- near-interface Si vacancy in Si4O5N2/Si(001), 1.0 Å into the Si from interface 1, at a site bonded to 1 O + 3 Si: TASK (remark: one site in one model; shallow levels aren't counted) equilibrium trap charge state with EF at Ev of Si 1 e, defect charge state with the Fermi level at the Si conduction band edge 0.00 e